Crystal, Space group, System, Method, Result, observed
HfC, Fm-3m, on the lattice of NbC, r2SCAN, electron-phonon resistivity at 300 K 9.4 μΩ·cm, "unstrained HfC (rock salt, Fm-3m): resistivity = 45 μΩ cm"
zinc blende CdTe, "F4̄3m, no. 216", -, PET-OMat-S+D3(BJ) (machine-learned potential), average lattice thermal conductivity at 300 K 5.000 W/(m·K); average lattice thermal conductivity of the isotopically pure crystal at 300 K 5.111 W/(m·K), thermal conductivity = 0.06 W/(cm K) (300 K)